intermetallic Mn5Pt4Au [P4/mmm] was studied in PBEsol (remark: not the ground state), where its DOS within ~0.2 eV of EF equals 0.594 states/eV per atom, its isotropic shear modulus μ (Hill approximation) equals 64.83 GPa, its modulus of elasticity (Hill average) equals 172.8 GPa, its elastic tensor component C11 equals 254.4 GPa, its elastic tensor component C12 equals 89.16 GPa and its elastic tensor component C13 equals 164.1 GPa.